First-principles data

* MnP2O7 in P-1, triclinic: r2SCAN+U density-of-states mass of conduction electrons 2.9 m₀, effective density of states at the conduction band edge at 300 K 1.2e+20 cm^-3, energy distance to the next-lowest conduction band with the same spin orientation 0.16 eV, hole effective mass 6.5 m₀, hole DOS mass mdh 6.2 m₀, Nv at 300 K 3.8e+20 cm^-3
* Tl2MgCoF6 in Fm-3m: r2SCAN+U density-of-states mass of conduction electrons 23 m₀, effective density of states at the conduction band edge at 300 K 2.8e+21 cm^-3, energy distance to the next-lowest conduction band with the same spin orientation 0.34 eV, hole effective mass 7.6 m₀, hole DOS mass mdh 9.4 m₀, Nv at 300 K 7.3e+20 cm^-3
* C15H17N5S2 in P-1, triclinic: r2SCAN+rVV10 density-of-states mass of conduction electrons 9.6 m₀, effective density of states at the conduction band edge at 300 K 7.4e+20 cm^-3, E_CB2 − E_CB1 0.11 eV, hole effective mass 13 m₀, hole DOS mass mdh 9.8 m₀, Nv at 300 K 7.7e+20 cm^-3
* Na4Y3InO8 in R-3m: r2SCAN meta-GGA density-of-states mass of conduction electrons 0.40 m₀, effective density of states at the conduction band edge at 300 K 6.4e+18 cm^-3, E_CB2 − E_CB1 1.82 eV, hole effective mass 4.6 m₀, hole DOS mass mdh 16 m₀, Nv at 300 K 1.5e+21 cm^-3
* AcTaS4 in I41/amd, tetragonal: r2SCAN+rVV10 density-of-states mass of conduction electrons 0.73 m₀, effective density of states at the conduction band edge at 300 K 1.6e+19 cm^-3, E_CB2 − E_CB1 0.56 eV, hole effective mass 1.8 m₀, hole DOS mass mdh 2.8 m₀, Nv at 300 K 1.2e+20 cm^-3
* Cs2EuP4O12 in I-4, tetragonal: r2SCAN meta-GGA density-of-states mass of conduction electrons 0.34 m₀, effective density of states at the conduction band edge at 300 K 5e+18 cm^-3, energy distance to the next-lowest conduction band with the same spin orientation 1.06 eV, E_CBM(opposite spin) − E_CBM 0.07 eV, hole DOS mass mdh 26 m₀, Nv at 300 K 3.4e+21 cm^-3
* GaPSe2S2 in C2, monoclinic: r2SCAN+rVV10 density-of-states mass of conduction electrons 0.74 m₀, effective density of states at the conduction band edge at 300 K 1.6e+19 cm^-3, E_CB2 − E_CB1 0.85 eV, hole effective mass 0.78 m₀, hole DOS mass mdh 0.73 m₀, Nv at 300 K 1.6e+19 cm^-3
* LiCu2BP2O8(OH)2 in P212121, orthorhombic: r2SCAN meta-GGA density-of-states mass of conduction electrons 19 m₀, effective density of states at the conduction band edge at 300 K 2.1e+21 cm^-3, energy distance to the next-lowest conduction band with the same spin orientation 0.00 eV, hole effective mass 34 m₀, hole DOS mass mdh 15 m₀, Nv at 300 K 1.5e+21 cm^-3
* CaBi2NiO6 in P21/c, monoclinic: r2SCAN+U density-of-states mass of conduction electrons 1.2 m₀, effective density of states at the conduction band edge at 300 K 3.1e+19 cm^-3, E_CB2 − E_CB1 0.00 eV, hole effective mass 3.1 m₀, hole DOS mass mdh 8.1 m₀, Nv at 300 K 5.8e+20 cm^-3
* Li2HP3O9 in P1: r2SCAN meta-GGA density-of-states mass of conduction electrons 0.59 m₀, effective density of states at the conduction band edge at 300 K 1.1e+19 cm^-3, E_CB2 − E_CB1 1.35 eV, hole effective mass 24 m₀, hole DOS mass mdh 22 m₀, Nv at 300 K 2.6e+21 cm^-3
* TbPaMoO6 in P42nm, tetragonal: r2SCAN meta-GGA density-of-states mass of conduction electrons 5.9 m₀, effective density of states at the conduction band edge at 300 K 3.6e+20 cm^-3, energy distance to the next-lowest conduction band with the same spin orientation 0.00 eV, E_CBM(opposite spin) − E_CBM 0.74 eV, hole effective mass 12 m₀, hole DOS mass mdh 5.6 m₀
* Dy3SbO3 in C2/m, monoclinic: r2SCAN meta-GGA density-of-states mass of conduction electrons 6.8 m₀, effective density of states at the conduction band edge at 300 K 4.4e+20 cm^-3, E_CB2 − E_CB1 0.27 eV, hole effective mass 0.32 m₀, hole DOS mass mdh 1.4 m₀, Nv at 300 K 4e+19 cm^-3
* Rb2BaSnTe4 in I-42m, tetragonal: r2SCAN+rVV10 density-of-states mass of conduction electrons 0.41 m₀, effective density of states at the conduction band edge at 300 K 6.5e+18 cm^-3, E_CB2 − E_CB1 1.54 eV, hole effective mass 1.3 m₀, hole DOS mass mdh 1.6 m₀, Nv at 300 K 4.9e+19 cm^-3
* KCr(CO3)(PO4) in P21, monoclinic: r2SCAN+U density-of-states mass of conduction electrons 12 m₀, effective density of states at the conduction band edge at 300 K 1e+21 cm^-3, energy distance to the next-lowest conduction band with the same spin orientation 0.00 eV, E_CBM(opposite spin) − E_CBM 1.74 eV, hole effective mass 2.8 m₀, hole DOS mass mdh 2.3 m₀
* Mg3Ga2Br8 in C2/m, monoclinic: r2SCAN+rVV10 density-of-states mass of conduction electrons 0.67 m₀, effective density of states at the conduction band edge at 300 K 1.4e+19 cm^-3, E_CB2 − E_CB1 0.35 eV, hole effective mass 1.1 m₀, hole DOS mass mdh 1.8 m₀, Nv at 300 K 6.3e+19 cm^-3
* Mg3ZnPo4 in P-43m: r2SCAN+rVV10 density-of-states mass of conduction electrons 0.091 m₀, effective density of states at the conduction band edge at 300 K 6.9e+17 cm^-3, E_CB2 − E_CB1 1.36 eV, hole effective mass 0.75 m₀, hole DOS mass mdh 2.5 m₀, Nv at 300 K 9.8e+19 cm^-3